Simulation summary

[r²SCAN+rVV10] polar o-HfO2 with 6.25% of the cations replaced by Mg and 3.12% of the O sites left vacant as compensation, (111) film at 0% biaxial strain, one quasi-random Hf30Mg2O62 cell, uniform polarization reversal through the tetragonal structure (remark: this method missed its lab check; the tetragonal structure is distorted; real films switch at far lower fields): ideal coercive field from the steepest point of the switching energy profile, forward = 14.7 MV/cm, intrinsic coercive field from the maximum slope of the switching path, backward = 12.8 MV/cm
[r²SCAN+rVV10] polar o-HfO2 with 6.25% of the cations replaced by Y and 1.56% of the O sites left vacant as compensation, (111) film at -3% biaxial strain, one quasi-random Hf30Y2O63 cell, uniform polarization reversal with the polar and spacer layers swapping roles (remark: this method missed its lab check; real films switch at far lower fields): ideal coercive field from the steepest point of the switching energy profile, forward = 8.8 MV/cm, intrinsic coercive field from the maximum slope of the switching path, backward = 8.9 MV/cm
[r²SCAN+rVV10] Ti-doped polar orthorhombic Hf0.5Zr0.5O2 (Pca2₁) with Ti on 12.5% of cation sites, (001) film at 0% biaxial strain, one quasi-random Hf14Zr14Ti4O64 cell, uniform polarization reversal with oxygen crossing the cation planes, through Pbcm (remark: this method missed its lab check; real films switch at far lower fields): ideal coercive field from the steepest point of the switching energy profile, forward = 13.6 MV/cm, intrinsic coercive field from the maximum slope of the switching path, backward = 13.7 MV/cm
[r2SCAN] wurtzite AlN co-doped with In (12.5% of cation sites) and Gd (12.5% of cation sites), stress-free, one quasi-random Al36In6Gd6N48 cell, uniform polarization reversal through the layered hexagonal structure (remark: the same calculation in r2SCAN+rVV10 missed its lab check; real films switch at far lower fields): ideal coercive field from the steepest point of the switching energy profile, forward = 31.4 MV/cm, intrinsic coercive field from the maximum slope of the switching path, backward = 31.3 MV/cm
[r2SCAN] polar orthorhombic (Pca21) Hf0.5Zr0.5O2 with Y on 3.12% of the cation sites and F on 1.56% of the anion sites, stress-free, one quasi-random Zr16Hf15YO63F cell, uniform polarization reversal through the tetragonal structure (remark: the same calculation in r2SCAN+rVV10 missed its lab check; real films switch at far lower fields): ideal coercive field from the steepest point of the switching energy profile, forward = 13.0 MV/cm, intrinsic coercive field from the maximum slope of the switching path, backward = 13.2 MV/cm
[LDA] layer-ordered lanthanum-substituted HfO2 in the polar oIII phase (Pca2_1, 12.5 cat.% dopant filling consecutive cation planes in turn normal to a, compensated by V_O on 3.12% of the O sublattice), stress-free, Hf28La4O62 cell, uniform polarization reversal with oxygen crossing the cation planes, through Pbcm (remark: the same calculation in r2SCAN+rVV10 missed its lab check; includes an atom's hop to another site; real films switch at far lower fields): ideal coercive field from the steepest point of the switching energy profile, forward = 20.9 MV/cm, intrinsic coercive field from the maximum slope of the switching path, backward = 21.1 MV/cm
[r²SCAN+rVV10] wurtzite Al0.75Sc0.25N with Si on 6.25% of the cation sites and compensating vacancies on 2.08% of the cation sites, (0001) film at +2% biaxial strain, one quasi-random Al32Sc12Si3N48 cell, uniform polarization reversal through the layered hexagonal structure (remark: this method missed its lab check; real films switch at far lower fields): ideal coercive field from the steepest point of the switching energy profile, forward = 18.8 MV/cm, intrinsic coercive field from the maximum slope of the switching path, backward = 19.5 MV/cm
[LDA] wurtzite AlN doped with Zr (6.25% of cation sites), charge-compensated by cation vacancies (2.08% of cation sites), (0001) film at -2% biaxial strain, one quasi-random Al44Zr3N48 cell, uniform polarization reversal through the layered hexagonal structure (remark: the same calculation in r2SCAN+rVV10 missed its lab check; real films switch at far lower fields): ideal coercive field from the steepest point of the switching energy profile, forward = 36.8 MV/cm, intrinsic coercive field from the maximum slope of the switching path, backward = 36.8 MV/cm
[r2SCAN] o-Hf0.5Zr0.5O2 (Pca2₁, polar), (011) film at -3% biaxial strain, one quasi-random Hf16Zr16O64 cell, uniform polarization reversal with oxygen crossing the cation planes, through Pbcm (remark: the same calculation in r2SCAN+rVV10 missed its lab check; real films switch at far lower fields): ideal coercive field from the steepest point of the switching energy profile, forward = 18.5 MV/cm, intrinsic coercive field from the maximum slope of the switching path, backward = 18.9 MV/cm
[r²SCAN+rVV10] wurtzite AlN co-doped with Mg (16.7% of cation sites) and Si (16.7% of cation sites), (0001) film at -3% biaxial strain, one quasi-random Al32Mg8Si8N48 cell, uniform polarization reversal through the layered hexagonal structure (remark: this method missed its lab check; real films switch at far lower fields): ideal coercive field from the steepest point of the switching energy profile, forward = 54.4 MV/cm, intrinsic coercive field from the maximum slope of the switching path, backward = 55.5 MV/cm
[r2SCAN] wurtzite Al0.67Sc0.33N co-doped with Zn (2.08% of cation sites) and Ti (2.08% of cation sites), stress-free, one quasi-random Al30Sc16TiZnN48 cell, uniform polarization reversal through the layered hexagonal structure (remark: the same calculation in r2SCAN+rVV10 missed its lab check; real films switch at far lower fields): ideal coercive field from the steepest point of the switching energy profile, forward = 12.2 MV/cm, intrinsic coercive field from the maximum slope of the switching path, backward = 11.4 MV/cm
[r2SCAN] polar o-ZrO2 with 6.25% of the cations replaced by Lu and 1.56% of the O sites left vacant as compensation, (111) film at +2% biaxial strain, one quasi-random Zr30Lu2O63 cell, uniform polarization reversal with oxygen crossing the cation planes, through Pbcm (remark: the same calculation in r2SCAN+rVV10 missed its lab check; real films switch at far lower fields): ideal coercive field from the steepest point of the switching energy profile, forward = 17.2 MV/cm, intrinsic coercive field from the maximum slope of the switching path, backward = 16.1 MV/cm
[PBEsol] Pca2₁ ZrO2 with Zn on 6.25% and Mo on 6.25% of the cation sites, stress-free, one quasi-random Zr28Zn2Mo2O64 cell, uniform polarization reversal through the tetragonal structure (remark: the same calculation in r2SCAN+rVV10 missed its lab check; probably an upper bound; the tetragonal structure is distorted; real films switch at far lower fields): ideal coercive field from the steepest point of the switching energy profile, forward = 6.5 MV/cm, intrinsic coercive field from the maximum slope of the switching path, backward = 6.2 MV/cm
[PBEsol] wurtzite GaN with Zn on 16.7% of the cation sites and Ti on 16.7% of the cation sites, (0001) film at 0% biaxial strain, one quasi-random Ga32Zn8Ti8N48 cell, uniform polarization reversal through the layered hexagonal structure (remark: the same calculation in r2SCAN+rVV10 missed its lab check; real films switch at far lower fields): ideal coercive field from the steepest point of the switching energy profile, forward = 30.5 MV/cm, intrinsic coercive field from the maximum slope of the switching path, backward = 30.2 MV/cm
[PBEsol] wurtzite Al0.67Sc0.33N co-doped with Ca (8.33% of cation sites) and Si (8.33% of cation sites), stress-free, one quasi-random Al24Sc16Si4Ca4N48 cell, uniform polarization reversal through the layered hexagonal structure (remark: the same calculation in r2SCAN+rVV10 missed its lab check; real films switch at far lower fields): ideal coercive field from the steepest point of the switching energy profile, forward = 11.2 MV/cm, intrinsic coercive field from the maximum slope of the switching path, backward = 10.2 MV/cm
[r2SCAN] oxygen-deficient, yttrium-doped HfO2 in the polar Pca21 structure (compensating vacancies on 3.12% of O sites, dopants on 12.5% of cation sites and filling adjacent cation layers one by one along the c axis), stress-free, Hf28Y4O62 cell, uniform polarization reversal with the polar and spacer layers swapping roles (remark: the same calculation in r2SCAN+rVV10 missed its lab check; a more distorted form of the stress-free polar phase is lower; real films switch at far lower fields): ideal coercive field from the steepest point of the switching energy profile, forward = 9.6 MV/cm, intrinsic coercive field from the maximum slope of the switching path, backward = 7.4 MV/cm
[PBEsol] polar orthorhombic (Pca21) HfO2 with Nd on 6.25% of the cation sites and compensating vacancies on 1.56% of the O sites, (001) film at -2% biaxial strain, one quasi-random Hf30Nd2O63 cell, uniform polarization reversal through the tetragonal structure (remark: the same calculation in r2SCAN+rVV10 missed its lab check; the tetragonal structure is distorted; real films switch at far lower fields): ideal coercive field from the steepest point of the switching energy profile, forward = 21.9 MV/cm, intrinsic coercive field from the maximum slope of the switching path, backward = 12.4 MV/cm
[r²SCAN+rVV10] Pca2₁ HfO2 with Si on 6.25% and Sn on 6.25% of the cation sites, stress-free, one quasi-random Hf28Si2Sn2O64 cell, uniform polarization reversal through the tetragonal structure (remark: this method missed its lab check; the polar phase is strongly distorted; the path passes a structure below both polar states; the tetragonal structure is distorted; real films switch at far lower fields): ideal coercive field from the steepest point of the switching energy profile, forward = 14.8 MV/cm, intrinsic coercive field from the maximum slope of the switching path, backward = 12.3 MV/cm
[r2SCAN] wurtzite AlN co-doped with Mg (8.33% of cation sites) and Si (8.33% of cation sites), (0001) film at -3% biaxial strain, one quasi-random Al40Mg4Si4N48 cell, uniform polarization reversal through the layered hexagonal structure (remark: the same calculation in r2SCAN+rVV10 missed its lab check; real films switch at far lower fields): ideal coercive field from the steepest point of the switching energy profile, forward = 53.7 MV/cm, intrinsic coercive field from the maximum slope of the switching path, backward = 52.4 MV/cm
[r2SCAN] Ce-doped polar orthorhombic ZrO2 (Pca2₁) with Ce on 12.5% of cation sites, (111) film at 0% biaxial strain, one quasi-random Zr28Ce4O64 cell, uniform polarization reversal through the tetragonal structure (remark: the same calculation in r2SCAN+rVV10 missed its lab check; real films switch at far lower fields): ideal coercive field from the steepest point of the switching energy profile, forward = 7.2 MV/cm, intrinsic coercive field from the maximum slope of the switching path, backward = 6.5 MV/cm
[r2SCAN] Y-substituted wurtzite AlN (8.33% cation-site substitution), (0001) film at -1% biaxial strain, one quasi-random Al44Y4N48 cell, uniform polarization reversal through the layered hexagonal structure (remark: the same calculation in r2SCAN+rVV10 missed its lab check; real films switch at far lower fields): ideal coercive field from the steepest point of the switching energy profile, forward = 39.5 MV/cm, intrinsic coercive field from the maximum slope of the switching path, backward = 39.5 MV/cm
[PBEsol] wurtzite AlN co-doped with Mg (8.33% of cation sites) and Hf (8.33% of cation sites), (0001) film at -1% biaxial strain, one quasi-random Al40Mg4Hf4N48 cell, uniform polarization reversal through the layered hexagonal structure (remark: the same calculation in r2SCAN+rVV10 missed its lab check; real films switch at far lower fields): ideal coercive field from the steepest point of the switching energy profile, forward = 31.0 MV/cm, intrinsic coercive field from the maximum slope of the switching path, backward = 30.1 MV/cm
[r²SCAN+rVV10] Pca2₁ Hf0.5Zr0.5O2 with Sc on 12.5% and W on 6.25% of the cation sites, stress-free, one quasi-random Hf13Zr13Sc4W2O64 cell, uniform polarization reversal through the tetragonal structure (remark: this method missed its lab check; the tetragonal structure is distorted; real films switch at far lower fields): ideal coercive field from the steepest point of the switching energy profile, forward = 13.3 MV/cm, intrinsic coercive field from the maximum slope of the switching path, backward = 10.2 MV/cm
[r²SCAN+rVV10] polar orthorhombic (Pca21) Hf0.5Zr0.5O2 with Ba on 6.25% of the cation sites and Ta on 12.5% of the cation sites, stress-free, one quasi-random Hf13Zr13Ta4Ba2O64 cell, uniform polarization reversal with oxygen crossing the cation planes, through Pbcm (remark: this method missed its lab check; real films switch at far lower fields): ideal coercive field from the steepest point of the switching energy profile, forward = 13.2 MV/cm, intrinsic coercive field from the maximum slope of the switching path, backward = 15.5 MV/cm